Simulation summary

Within r2SCAN meta-GGA, MnBPb in P21/m (spin spiral, turn angle 90°) is found to have a magnetic moment of 0.0 μB per atom.
Within r2SCAN meta-GGA, Ti2SiCrC4 in P3m1 (lattice fixed to that of Ti2SiMoC4) is found to have a magnetic moment of 0.2 μB per atom.
Within HLE17, Ag2AlFeCl6I2 in P1 (↑↓↑↓ spin stacking of (010) planes) is found to have a magnetic moment of 0.0 μB per atom.
Within r2SCAN meta-GGA, UNiGa5 in P4/mmm (remark: not the ground state) is found to have a magnetic moment of 0.3 μB per atom.